## monoclinic Cs$_{3}$RbHFBr$_{2}$ (space group Pm, #6)
EV93 results
mean high-frequency relative permittivity: 2.502
zero-frequency electronic refractive index (directional average): 1.582

## monoclinic CsRbH$_{4}$As$_{2}$ (space group Pm, #6)
DFT (PBEsol) results
mean high-frequency relative permittivity: 3.555
zero-frequency electronic refractive index (directional average): 1.885